DFT results

Q: What does r2SCAN+rVV10 give for trigonal ordered SrMg2Sb0.5As1.5 (space group P-3m1)?
A: The magnetization M is 0.0 μB/atom.